Simulation summary

Formula & Symmetry & Case & Theory & Remark & Result \\
\hline
NiCO$_5$ & P1 & - & r2SCAN+rVV10 & doubtful: a missing or small moment may come from starting with too little spin, or none & theoretical largest energy gap near the Fermi level 1.148 eV; theoretical energy separation between the highest filled and lowest empty states 1.148 eV \\
TlFeS$_2$ (100) & C2/m & 10.1 Å film & r2SCAN+rVV10 & not the ground state; doubtful: this method may have relaxed the cell to another structure than the given one & WF 4.17 eV \\